[r2SCAN meta-GGA] H6 K1 Rh1 Sr1 in F-43m, #216, +2% biaxial strain in the (110) plane (remark: without LO-TO splitting): highest-frequency Γ mode without LO–TO splitting = 1894 cm^-1
[GGA-PBEsol] Ir1 La6 O12 in R-3, #148, +0.8% uniaxial strain along [0001]: V/N = 15.7 Å^3/atom
[PET-OMAD-S (machine-learned potential)] Al1 Ba1 Mg1 in I4/mmm, #139, -1% uniaxial strain along [110]: V/N = 30.6 Å^3/atom
[HSE06 hybrid DFT] Cd1 S4 Se2 Zn5 in P3m1, #156: V/N = 21.9 Å^3/atom
[GGA-PBEsol] Rh2FeAl in P4/mmm (remark: without LO-TO splitting): highest-frequency Γ mode without LO–TO splitting = 319 cm^-1
[r2SCAN meta-GGA] O6 Se1 Te1 in R-3, #148, +1.2% uniaxial strain along [0001]: theoretical bandgap = 1.47 eV
[SevenNet-l3i5 (machine-learned potential)] Ag1 Rh1 S2 in R-3m, #166 (remark: without LO-TO splitting): highest-frequency Γ mode without LO–TO splitting = 372 cm^-1
[r²SCAN+rVV10] Cu1 Mg1 Ni1 Sn1 in F-43m, #216: enthalpy of formation = -0.15 eV atom⁻¹
[HSE06 hybrid DFT] La1 Sb1 Si2 in P4/mmm, #123: theoretical bandgap = 0.00 eV
[PET-OMat-S+D3(BJ) (machine-learned potential)] Cu2 Mn1 Se4 Si1 in I-42m, #121: V/N = 21.1 Å^3/atom
[PET-OMAD-S (machine-learned potential)] C4 Nb1 Ta2 V1 in Pmmm, #47: enthalpy of formation = -0.60 eV atom⁻¹
[GGA-PBEsol] La2FeAlO6 in I4/m, +3% biaxial strain in the (001) plane, other dimensions held (remark: not the ground state; doubtful: two programs disagree under PBEsol): maximum site-projected spin moment = 3.872 μ_B, E_strain = 23.67 meV per atom
[GGA-PBEsol] Si2 Ta1 Zr1 in P2_1/m, #11: frequency of the lowest Γ-point optical mode (negative values denote imaginary frequencies) = 99.11 cm^-1, electron-phonon interaction constant lambda = 0.503, conduction-electron mean free path at 300 K = 4.987 nm
[r²SCAN+SOC] Hf2 N1 Ta1 in Cmmm, #65 (remark: doubtful): mean carrier speed at the Fermi energy = 4.339 10⁵ m/s
[MACE-MPA-0 (machine-learned potential)] O4 Sb1 Y1 in I4_1/a, #88 (remark: doubtful: the cell is unstable against strain in DFT): elastic modulus C11 = 246.6 GPa, elastic modulus C12 = 126.3 GPa, elastic modulus C13 = 76.21 GPa, elastic modulus C33 = 209.8 GPa, elastic modulus C44 = 28.02 GPa
[DFT-LDA] Au1 Co2 Cu1 in P4/mmm, #123: theoretical bandgap = 0.00 eV